First-principles data

formula  symmetry  functional  remark  E_f [eV/atom]
IrNi2Pt4RuSi8  Cm  r2SCAN  doubtful: it includes the strain energy of another functional's geometry  -0.66
C2SiZr  P3m1  PET-OMAD-S (machine-learned potential)  -  -0.04